Computed values

Task: estimate the hybrid DFT (HSE06) result for interstitial H in non-crystalline In-Zn oxide of metal ratio In:Zn = 2:1 (model 4 (168 atoms/cell)) (remark: a learned potential made the glass; the activation energy is too high, to judge by measurements).
Answer: minimax barrier for long-range diffusion starting at the lowest-energy site, charge state +1 1.40 eV

Q: What does HISS give for interstitial H in amorphous In-Ga-Zn oxide (In:Ga:Zn = 2:3:1) (174-atom sample no. 2) (remark: a learned potential made the glass; the activation energy is too high, to judge by measurements)?
A: The minimax barrier for long-range diffusion starting at the lowest-energy site, charge state +1 is 1.45 eV.

Q: What does hybrid DFT (HSE06) give for V_O defect in amorphous InGaZnO4 with a low density of 5.24 g/cm³ (model 7 (168 atoms/cell)) (remark: a learned potential made the glass; not checked against measurements; corrected for the glass's own relaxation; a lower path may be missing)?
A: The minimax barrier for long-range diffusion starting at the lowest-energy site, charge state +2 is 1.49 eV.

Task: estimate the DFT (r2SCAN) result for an O vacancy in amorphous In-Zn oxide (In:Zn = 5:1) (174-atom sample no. 4) (remark: a learned potential made the glass; not checked against measurements; corrected for the glass's own relaxation).
Answer: minimax barrier for long-range diffusion starting at the lowest-energy site, charge state +2 1.28 eV

Task: estimate the DD-PBE0 result for oxygen vacancy in amorphous In–Ga–O (In:Ga = 1:5) (model 4 (180 atoms/cell)) (remark: a learned potential made the glass; not checked against measurements; corrected for the glass's own relaxation).
Answer: minimax barrier for long-range diffusion starting at the lowest-energy site, charge state +2 1.33 eV

Q: What does hybrid DFT (HSE06) give for interstitial H in non-crystalline Ga-Zn oxide of metal ratio Ga:Zn = 1:1 (model 4 (162 atoms/cell)) (remark: a learned potential made the glass; the activation energy is too high, to judge by measurements)?
A: The minimax barrier for long-range diffusion starting at the lowest-energy site, charge state +1 is 1.31 eV.

Q: What does DD-PBE0 give for a-In-Ga-Zn-O (In:Ga:Zn = 10:1:1) containing an H_i defect (average of all samples) (remark: a learned potential made the glass; the activation energy is too high, to judge by measurements)?
A: The minimax barrier for long-range diffusion starting at the lowest-energy site, charge state +1 is 1.55 eV.

Task: estimate the hybrid DFT (HSE06) result for interstitial H in amorphous In-Zn oxide (In:Zn = 1:2) (156-atom sample no. 5) (remark: a learned potential made the glass; the activation energy is too high, to judge by measurements).
Answer: minimax barrier for long-range diffusion starting at the lowest-energy site, charge state +1 1.34 eV

Q: What does hybrid DFT (HSE06) give for interstitial H in amorphous In-Zn oxide (In:Zn = 1:3) (153-atom sample no. 6) (remark: a learned potential made the glass; the activation energy is too high, to judge by measurements)?
A: The minimax barrier for long-range diffusion starting at the lowest-energy site, charge state +1 is 1.56 eV.

Task: estimate the HISS result for O-site vacancy in amorphous quaternary In–Ga–Zn–O, In:Ga:Zn = 2:1:3 (model 5 (162 atoms/cell)) (remark: a learned potential made the glass; not checked against measurements).
Answer: minimax barrier for long-range diffusion starting at the lowest-energy site, charge state +2 1.44 eV

Task: estimate the DD-PBE0 result for interstitial H in non-crystalline Ga-Zn oxide of metal ratio Ga:Zn = 1:5 (model 5 (150 atoms/cell)) (remark: a learned potential made the glass; the activation energy is too high, to judge by measurements).
Answer: minimax barrier for long-range diffusion starting at the lowest-energy site, charge state +1 1.38 eV

Task: estimate the DD-PBE0 result for interstitial H in amorphous In-Zn oxide (In:Zn = 1:1) (162-atom sample no. 7) (remark: a learned potential made the glass; the activation energy is too high, to judge by measurements).
Answer: minimax barrier for long-range diffusion starting at the lowest-energy site, charge state +1 1.19 eV

Task: estimate the DD-PBE0 result for O-site vacancy in amorphous quaternary In–Ga–Zn–O, In:Ga:Zn = 1:2:1 (model 2 (171 atoms/cell)) (remark: a learned potential made the glass; not checked against measurements; corrected for the glass's own relaxation).
Answer: minimax barrier for long-range diffusion starting at the lowest-energy site, charge state +2 1.25 eV

Q: What does DD-PBE0 give for O-site vacancy in amorphous quaternary In–Ga–Zn–O, In:Ga:Zn = 1:3:2 (model 7 (168 atoms/cell)) (remark: a learned potential made the glass; not checked against measurements)?
A: The minimax barrier for long-range diffusion starting at the lowest-energy site, charge state +2 is 1.43 eV.

Task: estimate the DFT (r2SCAN) result for an O vacancy in amorphous In2O3 (mean over samples) (remark: a learned potential made the glass; not checked against measurements).
Answer: minimax barrier for long-range diffusion starting at the lowest-energy site, charge state +2 1.10 eV

Q: What does DFT (r2SCAN) give for interstitial H in amorphous In-Ga-Zn oxide (In:Ga:Zn = 5:1:3) (168-atom sample no. 5) (remark: a learned potential made the glass; the activation energy is too high, to judge by measurements)?
A: The minimax barrier for long-range diffusion starting at the lowest-energy site, charge state +1 is 1.68 eV.